DFT results

1. NbF4 (I4/mmm): r2SCAN+rVV10 shear modulus 39 GPa, Young's modulus 95 GPa
2. Ga3Tc2Si (P4mm): DFT-r2SCAN shear modulus 105 GPa, Young's modulus 264 GPa
3. CuAs2O4 (P4_2/mbc): DFT-r2SCAN shear modulus 17 GPa, Young's modulus 44 GPa
4. Zr2WC3 (C2/m): DFT-r2SCAN shear modulus 179 GPa, Young's modulus 442 GPa
5. Ti2Ta2AlC3 (R-3m): DFT-r2SCAN shear modulus 165 GPa, Young's modulus 398 GPa
6. Hg4EuP12Te (P-6): r2SCAN+rVV10 shear modulus 19 GPa, Young's modulus 49 GPa
7. tetragonal Cu3YBa2O6 (P4/mmm): DFT-r2SCAN shear modulus 47 GPa, Young's modulus 124 GPa
8. Al3InP4 (P-43m): DFT-r2SCAN shear modulus 46 GPa, Young's modulus 117 GPa
9. Th2Pd6B (Fm-3m): DFT-r2SCAN shear modulus 9 GPa, Young's modulus 27 GPa
10. Ti10O13 (C2/m): r2SCAN+U shear modulus 88 GPa, Young's modulus 223 GPa
11. RbB4CN3 (Cmcm): DFT-r2SCAN shear modulus 54 GPa, Young's modulus 135 GPa
12. Mo2V2O11 (P2_1/m): r2SCAN+rVV10 shear modulus 46 GPa, Young's modulus 111 GPa
13. Li3Hf7Ir7Cu3Ga3Sb4 (R3): DFT-r2SCAN shear modulus 57.2 GPa, Young's modulus 152 GPa
14. LaY2CoNiZnSi5S (Pmmn): DFT-r2SCAN shear modulus 62 GPa, Young's modulus 157 GPa
15. Mo2N3 (P6_3/mcm): DFT-r2SCAN shear modulus 198 GPa, Young's modulus 492 GPa
16. Ga3IrO6 (P21/m): DFT-r2SCAN shear modulus 72 GPa, Young's modulus 192 GPa